c-indium oxide, under biaxial strain of +1.5% in the (111) plane by GGA-PBEsol => calculated smallest direct gap 0.947 eV; vs experiment: In2O3 (Ia-3): optical gap 3.75 eV (direct, undoped)
Au₅ZrSb (space group #123) by PET-MAD-S 1.6 (machine-learned potential) => ΔHf -0.1 eV/atom
GaIn₂Ag (space group #8) by HSE (remark: doubtful: it includes the strain energy of another functional's geometry) => ΔHf 0.0 eV/atom
tantalum disilicide (space group #70), +2.25% shear deformation between [100] and [001] by GGA-PBEsol (remark: without LO-TO splitting) => highest optical phonon frequency at Γ 423 cm⁻¹
AuPdO₂ (space group #166), keeping the PdGaO₂ lattice by r²SCAN => calculated band gap 0.0 eV
LaAu2Ag2 (space group I4/mmm) by SOGGA => cell volume per atom 21 Å³ per atom
BaPb3S4 (space group Cmmm) by LDA (remark: doubtful: it includes the strain energy of another functional's geometry) => ΔHf -1.0 eV/atom
InTlSr₂Br₆ (space group #146) by G0W0+BSE => refractive index at 589 nm including excitonic effects 2.030